Within GGA-PBEsol, a thin film exposing the (11-20) face of Ba1 Cu2 Si2 Sr1 (ca. 8 Å thick, outermost barium exchanged for calcium) is found to have a work function φ of 3.62 eV. Ba4Zn in I4/m was studied in GGA-PBEsol, where its electronic DOS in a window of about ±0.4 eV centered on the Fermi energy equals 1.220 states/eV per atom. The (101) facet of Cu1 Ir4 in I4/m, #87 (12.8 Å thick layer) was studied in r²SCAN, where its average nearest-neighbor distance equals 2.590 Å, its vertical distance between the film's topmost and bottommost nuclei equals 11.83 Å and its closest atom–atom distance equals 2.489 Å. The neutral V_Ca defect in Ca2 Pt4 Sn1 Zn3 in P-4m2, #115 (relative to the pure elements, supercell of 30 atoms) was studied in HSE06 (remark: doubtful: it includes the strain energy of another functional's geometry), where its ΔE_f equals 3.70 eV. InGa4AlP4Sb2 in Cm was studied in r²SCAN, where its volume equals 23.9 Å³/atom. The (010) facet of Ag1 Se3 Sr1 Y1 in P2_1/m, #11 (8.2 Å thick layer) was studied in GGA-PBEsol, where its average nearest-neighbor distance equals 2.684 Å, its vertical distance between the film's topmost and bottommost nuclei equals 7.929 Å and its closest atom–atom distance equals 2.506 Å. The neutral Te_i defect in ordered Sr0.8Ca0.2Te in I4/mmm, #139 (relative to the pure elements, supercell of 30 atoms) was studied in HSE06 (remark: doubtful: it includes the strain energy of another functional's geometry), where its ΔE_f equals 1.82 eV. Within HSE06, the Ru_Ni defect in In3 Ni2 in P-3m1, #164 (1-in-12 replacement) is found to have an electronic DOS in a window of about ±0.4 eV centered on the Fermi energy of 0.284 states/eV per atom. Within HSE06, the Er_Mo defect in scheelite-type SrMoO4 in I4_1/a, #88 (1-in-4 replacement) (remark: doubtful) is found to have a calculated maximum gap around the Fermi energy of 2.338 eV. Within HSE06, the (010) facet of ordered Mg0.5Hg0.5S in Cm, #8 (10.3 Å thick layer) is found to have an ionization energy of 6.61 eV. The C_N defect in Al3 N1 Zr5 in P6_3/mcm, #193 (1-in-4 replacement) was studied in MACE-MPA-0 (machine-learned potential), where its substitutional energy equals 1.76 eV. Within r²SCAN, the (11-20) facet of Ir1 Li1 Mn1 O6 in P312, #149 (7.5 Å thick layer) (remark: doubtful) is found to have an average nearest-neighbor distance of 1.774 Å, a vertical distance between the film's topmost and bottommost nuclei of 7.703 Å and a closest atom–atom distance of 1.587 Å. Al1 O3 V1 in P2_1/m, #11 was studied in r²SCAN+D3(BJ) (remark: not the ground state), where its heat of formation equals -2.86 eV/atom. Within rVV10, a 2D form of Se3 Sn2 in R-3m, #166 (1-layer-thick film) is found to have a cleavage energy of 0.46 J/m². Within PET-MAD-S 1.6 (machine-learned potential), Cu8Sb in I4/mmm is found to have a volume of 12.8 Å³/atom. The Si_Ge defect (site 1 of 2) in Ag4 Ge2 Hg1 S7 in Cc, #9 (1-in-4 replacement) was studied in GGA-PBEsol, where its substitutional energy equals -0.93 eV.